Formula & Space group & System & Functional & Remark & Result \\
\hline
clean monoclinic WO3(001) & - & ordered monolayer of C6H6O (R-OH → RO* + H*, R = phenyl, H* on a surface anion), surface density 3.69 molecules per nm², 2 in each cell & rev-vdW-DF2 & protons moved, so the layer isn't quite the equation's product & mean number of bonds to the surface 1 per molecule; mean bond length from the molecule's O to the surface's W 2.38 Å \\
α-quartz silicon dioxide & No. 154 & sulfur replacing oxygen complexed with carbon replacing oxygen (SO–CO), charge +1, spin 1/2, about C1 symmetry, nucleus: S with 1 C at 1.76 Å and 2 Si at 2.18 to 2.27 Å, part of the defect, 1.76 Å from the atom with the most spin & r2SCAN on HSE06 geometries & - & net spin on the atom (in its Voronoi cell) 0.098 electrons \\
the reaction CH3* → CH2* + H* on Al/Cu-terminated η2-CuAl(001) (axes b < c < a) & - & - & optB88-vdW//rev-vdW-DF2 & the same calculation in rev-vdW-DF2 missed its lab check & activation barrier from the adsorbed reactant 1.79 eV \\
InF3(01-12) & - & reaction In(dmae)2* + F* + Hdmae(g) → In(dmae)3* + HF(g) (dmae = 2-dimethylaminoethoxide) at a top In atom (originally bonded to 6 F), cell area 1.17 nm² & rev-vdW-DF2//r2SCAN+rVV10 & not checked against measurements; crowded by its periodic images & reaction energy of the ligand's uptake 0.34 eV \\
Bi_6 on OH-covered monoclinic HfO2(-111) (terminal OH: 2.3 nm⁻², bridging OH: 2.3 nm⁻²) & - & lowest-lying isomer found, unreacted with the support & DFT-PBEsol & the same calculation in r2SCAN+rVV10 missed its lab check & binding energy per atom against isolated adatoms (positive if bound) 1.76 eV; energy to detach one atom as an isolated adatom 2.22 eV; binding energy per atom against free atoms (positive if bound) 2.48 eV; energy to split into adsorbed clusters of 4 and 2 atoms 1.00 eV; energy to split into adsorbed clusters of 3 and 3 atoms 2.03 eV \\
subsurface interstitial N in stepped Mo(321) & - & N adlayer at 10.8 at./nm² (6 at./cell), most weakly held atom buried at its energetically preferred site 2.15–4.3 Å down, rest of the layer still on the surface & RPBE on rescaled rev-vdW-DF2 geometries & the same calculation in rev-vdW-DF2 missed its lab check on pure metals; a whole plane shifted sideways, so it may depend on the slab's size & energy relative to N on the surface 1.26 eV \\
the reactant complex of the gas-phase protolysis Ir(CH2CHCHCH2)Cp + HCOOH → Ir(CH2CHCHCH2)(HCOO) + CpH & - & singlet & r2SCAN-D4//ωB97X-D3(BJ) & not checked against measurements & enthalpy at 298 K relative to the separated reactants -41.2 kJ/mol \\
initially clean rutile GeO2(110) with 0.9 adsorbed HCl molecules per nm² & - & cell area 1.07 nm² & HSE06//r2SCAN+rVV10 & sensitive to the slab's thickness & highest occupied level of the slab's upper half (relative to vacuum) -9.06 eV; lowest unoccupied level of the slab's upper half (relative to vacuum) -5.47 eV \\
Si2Cl6* → 2 SiCl3* over Mo-covered, Si-terminated Mo3Si(110) at an Mo density of 17.7 nm⁻² & - & A = 1.35 nm² & rev-vdW-DF2 & this method missed its lab check on clean surfaces' barriers; only an estimate, as no saddle converged; a reactant or product has no intact minimum & energy of the transition state relative to the gas-phase reactant -1.43 eV \\
amorphous SiBCN with 8 at.% H (Si28B24N54C8H10 model) & - & reaction B-N + CH3OH → B-OCH3 + H-N of one molecule with one B-N bond, at one 1.43 Å bond picked as typical, with the attacked B bonded to 2 N and 1 C, and the leaving N to 2 B and 1 Si at angles of 107° and 120° to the bond, at the transition state & r2SCAN+rVV10 & the glass is a bond-switching model; other bonds change too; the highest of 2 saddles; the H passes by way of another atom; the attacked bond doesn't fully break & Bader charge of the attacked B 2.19 e; Bader charge of the leaving N -2.12 e; Bader charge of the molecule's O -1.39 e; Bader charge of the transferred H 0.49 e \\
HO2⁻(aq) oxidation of the Si–C bond of the SiC or SiCO cluster model Si(OH)F2–CH2SiH3 & - & stepwise oxidation mechanism, 3 additional explicit waters, etchant concentration 1 mol/L & ωB97M-V/C-PCM//B3LYP-D4 & this method missed its lab check; probably too high, as this functional overestimates saddles with a long O-O bond & Gibbs energy of the second transition state relative to the separated reactants (C-O forms, Si-C breaks and O-O breaks, 25 °C) 80.0 kJ/mol \\
Ti(OSiH3)2(OH)-OSiH3 + HF2⁻ reaction in water (Ti–O bond breaking, Ti silicate cluster model) & - & explicit solvation by 3 further H2O, 1 mol dm⁻³ etchant, mechanism in which the metal first coordinates the new ligand & ωB97M-V/SMD//B3LYP-D4 & this method missed its lab check; includes the metal's uptake of water; the metal may hold too few waters; forms with a further bridge, which can be much lower, were left out & electronic energy of the third intermediate relative to the separated reactants (with the bond whole and a new group other than water on the metal) -113.3 kJ/mol; electronic energy of the product complex relative to the separated reactants -118.7 kJ/mol \\
non-crystalline In-Zn oxide of metal composition In:Zn = 1:1 & - & O atom (bonded to 3 In and 1 Zn; 3.80 Å from the defect) at interstitial H (charge -1; as H on metal; nearest metals In at 1.8 Å, Zn at 2.6 Å, In at 3.1 Å, Zn at 3.1 Å and Zn at 3.1 Å) & DFT (r2SCAN) & not checked against measurements; a learned potential made the glass; usually not the lowest form at this charge; without the cell's charged background, about 0.2 eV higher per unit of positive charge; with the core hole its sign may differ & initial-state O 1s binding-energy shift (relative to its element's mean in the defect-free film) 0.17 eV; initial-state O 1s binding-energy shift (relative to the same atom without the defect) 0.02 eV \\
amorphous In-Ga oxide (In:Ga = 1:5) & - & Ga atom (bonded to 5 O at 1.85 to 2.10 Å), defect-free, quenched sample 6 & HSE06 on r2SCAN geometries & such values missed their lab check; a learned potential made the glass & quadrupole coupling C_Q of ⁷¹Ga -21.1 MHz \\
reaction Ni(Me-amd)2* → Ni(CH3NC(CH3)NCH2)(Me-amd)* + H* on Al/Ni-terminated NiAl(110) precovered with 7.3 CH3 per nm² & - & 1.64 nm² cell, Me-amd: N,N'-dimethylacetamidinate & harmonic transition-state theory on r2SCAN+rVV10//rev-vdW-DF2 & the same calculation in rev-vdW-DF2 missed its lab check on clean surfaces' barriers; the barrier may be far too high, as the path may not begin at the reactant's lowest pose; the surface itself rearranges; the layer rearranges into a higher form than its reference, and a lower one may exist; may be too fast, as any rise to the separated fragments isn't counted & log10 of the reaction probability per collision from the gas (300 °C, if the layer doesn't block it) -13.2 \\
Ge(111), with one H on each top Ge atom, after adsorbing 3.2 HCl per nm² & - & removal of one surface atom as GeCl4(g), 1.25 nm² cell & HSE06//r2SCAN+rVV10 & not checked against measurements; a rebuilt layer, which a real surface needn't reach; an upper bound & removal energy (at the easiest site found, with any ligands taken from the surface) 2.56 eV \\
Ag_2 on a bare (110)-oriented rutile TiO2 substrate & - & lowest-energy structure lying parallel to the surface & r2SCAN+rVV10 & depends on the slab's thickness & shortest Ag-Ag distance within the cluster 2.56 Å; shortest distance to a surface O atom 2.31 Å; net Bader charge on the cluster 0.30 e; net Hirshfeld spin moment on the cluster 0.0 μB; adhesion energy against the free cluster frozen in this shape (positive if bound) 1.88 eV \\
H2O adsorbed on the Ru(10-15) surface with 1.8 preadsorbed Cp ligands per nm² & - & A = 1.69 nm² & rev-vdW-DF2 & - & shortest bond from adsorbate O to surface Ru 2.30 Å; O-H bond length within the adsorbate 0.99 Å \\
orthorhombic ordered Mg0.5Zn0.5O & No. 26 & boron replacing magnesium (BMg), ordered alloy, elemental reference states for all atomic chemical potentials & rev-vdW-DF2 with HSE06 band edges & not checked against measurements & formation energy with Fermi level in mid gap 0.33 eV; most stable charge with Fermi level in mid gap 1 e \\
amorphous In-Ga-Zn oxide (In:Ga:Zn = 3:2:1) & - & O atom (neighbours Ga at 1.83 Å (which has 4 O), Zn at 1.86 Å (4 O), In at 2.17 Å (6 O); 2.95 Å from the defect) at an O vacancy (charge 0; the missing O was bonded to 2 In and 1 Zn; nearest metals In at 1.6 Å, In at 2.3 Å, Ga at 2.8 Å, Zn at 2.9 Å and Ga at 3.4 Å), 1 eV broadening, energy scale calibrated to ZnO's measured peak & r2SCAN with half a core hole & not checked against measurements; a learned potential made the glass & peak cross-section of the O K-edge absorption (1st of 3 peaks) 0.98 Mb; peak cross-section of the O K-edge absorption (2nd of 3 peaks) 1.20 Mb; peak cross-section of the O K-edge absorption (3rd of 3 peaks) 0.44 Mb \\
I-adsorbed Al(100) (θ = 0.8 I/nm², initially adsorbate-free surface) & - & cell area 1.27 nm² & r2SCAN+rVV10 & from a provisional projection & mean I-Al ICOHP (added I bonded to 2 Al) -2.93 eV; mean I-Al bond order ICOBI (added I bonded to 2 Al) 0.50 \\
the reaction Cu(hfac)* → Cu* + hfac* on Al/Cu-terminated θ-CuAl2(101) & - & hfac: hexafluoroacetylacetonate & harmonic transition-state theory on rev-vdW-DF2 & this method missed its lab check on barriers; the saddle has no imaginary mode on a rigid slab; the surface itself rearranges; the barrier may be far too high, as the path may not begin at the reactant's lowest pose & log10 of the forward rate constant in s⁻¹ (200 °C) 7.6; log10 of the forward rate constant in s⁻¹ (300 °C) 8.6; log10 of the forward rate constant in s⁻¹ (400 °C) 9.3 \\
interstitial O near the interface of amorphous HfO2 on monolayer MoS2 & - & 3.7 Å into the amorphous HfO2 from interface 2, bonded to 1 Hf + 1 O at charge +1, bonded to 3 Hf at charge -2, Fermi level at the VBM of monolayer MoS2, against O2 molecules & HSE06+D3(BJ) & one site in one model; not converged with the cell's size; its depth differs with its charge; not checked against measurements & formation energy (charge -1) 2.63 eV \\
bulk Si (Fd-3m) containing In_Si defects at a site fraction of 0.781% (3.9×10²⁰ cm⁻³) & - & periodic dopants in the neutral charge state, lattice vectors of the r2SCAN-relaxed undoped host, spin-orbit effects omitted & DFT (r2SCAN) & the same calculation in HSE06 missed its lab check & optical effective mass of the holes 0.383 m_e; unscreened plasma energy 1.18 eV \\